Simulation summary

Q: What does B1WC give for ScGe2TaO8 in I-4m2?
A: The calculated widest gap in the density of states around E_F is 5.316 eV and the calculated energy of the lowest unoccupied state relative to the highest occupied state is 5.316 eV.

Task: estimate the r2SCAN result for a neutral Ta-on-Pt antisite (site 4 of 4) in Ta2Pt9In in P4/mmm (24-atom cell).
Answer: mean outward displacement of first-shell atoms from the defect site 0.001 Å and largest displacement of a host atom 0.127 Å

Q: What does MS0 give for a neutral v(O) center (site 2 of 3) in Sn₃HfO₈ in Immm (supercell of 24 atoms)?
A: The calculated widest gap in the density of states around E_F is 1.611 eV and the calculated energy of the lowest unoccupied state relative to the highest occupied state is 1.611 eV.

Q: What does AM05 give for TiGeN₂O in Cc (remark: doubtful: it includes the strain energy of another functional's geometry)?
A: The formation energy from the elements is -1.2 eV/atom.

Q: What does rVV10 give for a sheet of PtPd2Te3Se3 in R3 (3 layers)?
A: The N(E) within ~0.2 eV of E_F is 0.425 states/eV per atom.

Q: What does SOGGA give for a Ge(Al) center in Al₂CuAu₆ in Fmmm (1 in every 6 substituted)?
A: The N(E) within ~0.4 eV of E_F is 0.308 states/eV per atom.

Q: What does PBEsol give for the (100) surface of Sr2CuCrO3S in P4/nmm (5.8 Å film)?
A: The highest spin magnetic moment among all atomic sites is 2.346 μ_B.

Q: What does PBEsol give for AlPt₂Pd in P4/mmm?
A: The v_t (polycrystal) is 2.423 km/s and the Debye temperature from elastic constants is 332.4 K.

Q: What does HSEsol give for the (110) surface of Pb3Se2Te in P2/m (7.6 Å film)?
A: The ionisation energy is 5.3 eV.

Q: What does r2SCAN give for lithium metathiogermanate in Imm2?
A: The cell volume per atom is 20 A^3/atom.

Q: What does PBEsol give for the (100) surface of Mg4Zr5 in I4/mmm (9.4 Å film)?
A: The surface energy γ is 1.6 J/m2.

Q: What does r2SCAN give for the (101̄0) face of Sc₂SiTe in R3̄m (slab thickness = 3.4 Å)?
A: The calculated energy band gap is 0.0 eV.

Task: estimate the HSE06 result for a neutral Cd(Zn) center in ZnCd₅Se₂Te₄ in P3m1 (supercell of 48 atoms).
Answer: mean outward displacement of first-shell atoms from the defect site 0.122 Å and largest displacement of a host atom 0.158 Å

Q: What does HSEsol give for the (001) surface of V2Al3 in P4132 (11.6 Å film)?
A: The calculated energy band gap is 0.0 eV.

Task: estimate the PBEsol result for Cu₃Ni₃Mn₂ in R32.
Answer: N(E) within ~0.4 eV of E_F 0.752 states/eV per atom, spin polarisation near the Fermi level 9.83 % and highest spin magnetic moment among all atomic sites 3.293 μ_B

Task: estimate the r2SCAN result for Cd3HgMg2O6 in P1.
Answer: conduction-band effective mass 0.20 m₀